Calculated properties

diiron trioxide (R-3c, No. 167), ruthenium incorporated on the iron sublattice (Ru_Fe), 1 out of 16
functional: HSE06
remark: doubtful: the cell isn't fully relaxed
DOS within ~0.4 eV of E_F: 0.001 states/eV per atom
total magnetic moment per cell: 16 μB
maximum site-projected spin moment: 0.960 μB

Nb4Ta3 (I4/mmm, No. 139)
functional: PBEsol
lowest q = 0 optical phonon frequency ν_opt (minus sign if imaginary): 38.78 cm⁻¹